With ωB97M-V/SMD//B3LYP-D4 with no outer waters, we obtain for aqueous-phase [Ga(C2H2O2S)(H2O)4]+ (octahedral, singlet, ligand bound by 1 carboxyl O and 1 thiol S; ligand, in any protonation state: thioglycolate) a Ga–ligand Wiberg bond order (carboxyl O donor) of 0.46, a Wiberg bond order from Ga to the ligand's thiol S of 0.85, a smallest WBI between Ga and a coordinated water molecule of 0.34 and a maximum gallium–water bond order (Wiberg) of 0.36.